Computed values

According to r²SCAN, Mn substituting for Mg (site 1 of 3) in Ca6Mg5Al [C2/m] (1 in 10) (remark: doubtful: it includes the strain energy of another functional's geometry) has a substitution energy of 0.8 eV.

At the OFR2 level, In-site Sn (Sn_In) in tetragonal ordered In0.25Ga0.75 [P4mm] (1/8 substitution) (remark: doubtful: it includes the strain energy of another functional's geometry) shows a substitution energy of 0.1 eV.

At the r²SCAN level, Te-site Sb (Sb_Te) (site 6 of 8) in monoclinic ordered Cd0.375Zn0.625Te [Cm] (1/24 substitution) shows a substitution energy of 1.7 eV.

According to GGA-PBEsol, Bi substituting for Se in Hg2Zn2S3Se [Cm] (1 in 4) has a substitution energy of 2.3 eV.

At the HSE level, Bi substituting for Sn (site 1 of 3) in Ba2CuZn3Sn4 [C222] (1 in 12) shows a substitution energy of 0.0 eV.

According to GGA-PBEsol, Cr-site vanadium in cubic ordered Hf0.5Zr0.5Cr2 [F-43m] (1/16 substitution) has a substitution energy of 0.1 eV.

According to GGA-PBEsol, Ni-site Pd (Pd_Ni) in hexagonal TaNi intermetallic [P63/mmc] (1/18 substitution) has a substitution energy of 0.2 eV.

According to GAM, Ti-site Lu (Lu_Ti) in ramsdellite TiO2 [Pnma] (1/8 substitution) has a substitution energy of 1.4 eV.

At the GGA-PBEsol level, Sb substituting for Sn (site 1 of 2) in Ba2AuSn3 [Fmmm] (1 in 12) shows a substitution energy of -0.1 eV.

At the HSE level, Lu-site Sc (Sc_Lu) in monoclinic lutetium oxide (LuO2) [C2/m] (1/8 substitution) (remark: doubtful: it includes the strain energy of another functional's geometry) shows a substitution energy of 0.2 eV.

At the GGA-PBEsol level, Zn-site Ga (Ga_Zn) in tetragonal Pt9CuZn2 intermetallic [P4/mmm] (1/8 substitution) shows a substitution energy of -0.3 eV.

According to GGA-PBEsol, Sn-site Cd (Cd_Sn) in L12 Pt3Sn [Pm-3m] (1/8 substitution) has a substitution energy of 0.5 eV.

According to r²SCAN, Nb-site Ta (Ta_Nb) in tetragonal yttrium niobium silicide (YNbSi) [P4/nmm] (1/8 substitution) has a substitution energy of 0.1 eV.

At the HSE level, O substituting for F (site 3 of 3) in K3Ni2F7 [I4/mmm] (1 in 14) (remark: not the ground state) shows a substitution energy of 3.5 eV.

According to r²SCAN, In-site Zn (Zn_In) (site 3 of 5) in triclinic In5AlN5As [P1] (1/10 substitution) has a substitution energy of 0.5 eV.

At the rVV10 level, F-site Cl (Cl_F) (site 2 of 3) in monoclinic chromium fluoride (CrF5) [C2/c] (1/30 substitution) shows a substitution energy of 1.8 eV.

According to r2SCAN+SOC, Ta-site Sc (Sc_Ta) (site 2 of 3) in trigonal tantalum niobium vanadium carbide (Ta3Nb2VC6) [P3m1] (1/12 substitution) (remark: doubtful: it includes the strain energy of another functional's geometry) has a substitution energy of -1.0 eV.

According to r²SCAN, Re substituting for Zn in ZnSnSb2 [I-42d] (1 in 8) has a substitution energy of 3.1 eV.

According to r²SCAN, Al-site Mg (Mg_Al) (next to 4 P) in monoclinic Ga3Al2P4Sb [Cm] (1/6 substitution) has a substitution energy of 0.5 eV.

According to r2SCAN-L, Ru substituting for Mo in MoB [C2/c] (1 in 14) (remark: doubtful: it includes the strain energy of another functional's geometry) has a substitution energy of 0.9 eV.

According to r2SCAN+D3(BJ)-ATM, Cu substituting for Zn in ZnV2O4 [I41/amd] (1 in 4) (remark: not the ground state) has a substitution energy of 1.5 eV.

According to optB88-vdW, Se-site As (As_Se) (site 2 of 4) in monoclinic tantalum ruthenium selenide (Ta3RuSe8) [Cm] (1/16 substitution) (remark: doubtful: it includes the strain energy of another functional's geometry) has a substitution energy of 1.6 eV.

According to GGA-PBEsol, Mn-site vanadium in ilmenite CoMnO3 (1/8 substitution) has a substitution energy of -1.7 eV.

At the AM05 level, Cd substituting for Ga (site 1 of 4) in Ga6P2As3Sb [Pmm2] (1 in 12) (remark: doubtful: it includes the strain energy of another functional's geometry) shows a substitution energy of 1.0 eV.

According to r²SCAN, S-site Sb (Sb_S) (4-fold site) in monoclinic titanium vanadium sulfide (TiVS3) [P21/m] (1/18 substitution) has a substitution energy of 2.7 eV.

At the r2SCAN-L level, Se substituting for B in NbB2 [P-3m1] (1 in 36) (remark: doubtful: it includes the strain energy of another functional's geometry) shows a substitution energy of 7.6 eV.

At the r2SCAN+D3(BJ)-ATM+SOC level, As-site Te (Te_As) in triclinic In6P3As2Sb [P1] (1/6 substitution) (remark: doubtful: it includes the strain energy of another functional's geometry) shows a substitution energy of 0.7 eV.

At the HSE level, Hf-site Ta (Ta_Hf) (12-fold site) in trigonal hafnium vanadium arsenide (Hf6VAs2) [P31m] (1/18 substitution) (remark: doubtful: it includes the strain energy of another functional's geometry) shows a substitution energy of -0.1 eV.

At the r²SCAN level, Pt-site Al (Al_Pt) in monoclinic Sr2CaPt6PdB2 [C2/m] (1/18 substitution) (remark: doubtful) shows a substitution energy of 0.8 eV.

At the r2SCAN+SOC level, Pt substituting for Ge in Ti5Ge3 [P63/mcm] (1 in 12) (remark: doubtful: it includes the strain energy of another functional's geometry) shows a substitution energy of 0.2 eV.

At the GGA-PBEsol level, Ga-site Zn (Zn_Ga) (next to 4 Cu, 9 Ga and 1 Sc) in monoclinic ScCu5Ga7 intermetallic [Cm] (1/14 substitution) shows a substitution energy of 0.0 eV.

According to HSE, Al substituting for In (site 3 of 3) in NiIn6 [P4/mmm] (1 in 24) (remark: doubtful: the cells may differ in a second way, such as a distortion that only some of them made, so their differences needn't come from the stated change) has a substitution energy of 0.0 eV.